Simulation summary

Al3Ti3C4 (space group P3m1), on the lattice of Hf3Ti3C4 by DFT (r2SCAN) -> D(E) averaged from about 0.2 eV below to about 0.2 eV above EF 0.504 states/eV per atom
trigonal As1 Ca1 Cr2 P1 (space group P3m1), pressure: 4 GPa by DFT (LDA) -> D(E) averaged from about 0.2 eV below to about 0.2 eV above EF 0.900 states/eV per atom, DOS spin polarization near EF 48.87 %, maximum spin magnetic moment on a single atom 0.763 μ_B
orthorhombic Hf2 N5 Nb2 Ti1 (space group Immm) by WC -> D(E) averaged from about 0.2 eV below to about 0.2 eV above EF 0.434 states/eV per atom
cubic N4 Nb3 Ta1 (space group Pm-3m) by WC (remark: doubtful) -> D(E) averaged from about 0.2 eV below to about 0.2 eV above EF 0.420 states/eV per atom